Task: estimate the r2SCAN result for the (100) facet of chromatite (calcium chromate) (terminated by O over CaCrO2).
Answer: vertical relaxation of surface oxygen (negative towards the centre of the slab) -0.02 angstrom

Task: estimate the r2SCAN result for a (001)-oriented Zr3S surface in Cmcm, no. 63 (terminated by a half-occupied layer of ZrS over Zr).
Answer: vertical relaxation of surface zirconium (negative towards the centre of the slab) -0.46 angstrom and vertical relaxation of surface sulfur (negative towards the centre of the slab) -0.17 angstrom

Task: estimate the r2SCAN result for a (114)-oriented Bi2GdO4Cl surface in P4/mmm, no. 123 (terminated by BiO2 over GdCl).
Answer: vertical relaxation of surface bismuth (negative towards the centre of the slab) 0.01 angstrom and vertical relaxation of surface oxygen (negative towards the centre of the slab) -0.11 angstrom

Q: What does r2SCAN give for a (110)-oriented Bi2Mg6PN surface in Fm-3m, no. 225 (terminated by 2 Mg over Mg2Bi2PN)?
A: The vertical relaxation of surface magnesium (negative towards the centre of the slab) is -0.42 angstrom.

Task: estimate the r2SCAN result for the (10-14) surface of AgRuF6 in R-3 (ending in F over F).
Answer: vertical relaxation of surface fluorine (negative towards the centre of the slab) 0.05 angstrom

Q: What does r2SCAN+U give for a (100)-oriented NiCaP2O7 surface in P-1, no. 2 (terminated by O over O and O)?
A: The vertical relaxation of surface oxygen (negative towards the centre of the slab) is 0.04 angstrom.

Q: What does r2SCAN give for a (100)-oriented PtCaSb surface in Pnma, no. 62 (terminated by Ca over PtSb)?
A: The vertical relaxation of surface calcium (negative towards the centre of the slab) is -0.31 angstrom.

Q: What does r2SCAN+U give for the (0001) facet of kutnahorite (CaMnC2O6) (terminated by a half-occupied layer of Mn over CO3)?
A: The vertical relaxation of surface manganese (negative towards the centre of the slab) is -0.63 angstrom.